Calculated properties

DFT-r2SCAN run on Au₂GaAlO₄ in Pnnm finished: lowest optical phonon frequency at Γ (imaginary shown as negative) = 55.74 1/cm
DFT-PBEsol run on CdAl₂SeTe₃ in P1, under uniaxial strain of +3% in the [010] direction finished: lowest optical phonon frequency at Γ (imaginary shown as negative) = 50.91 1/cm, average electronic part of the relative permittivity = 7.939, directionally averaged long-wavelength refractive index = 2.817
DFT-r2SCAN run on Te₂SeSO₈ in Cm, biaxially strained by +1% in the (010) plane finished: lowest optical phonon frequency at Γ (imaginary shown as negative) = -80.75 1/cm, average electronic part of the relative permittivity = 4.159, directionally averaged long-wavelength refractive index = 2.039
DFT-HSE06 run on RuRh₂In in Fm3̄m finished: lowest optical phonon frequency at Γ (imaginary shown as negative) = 157.9 1/cm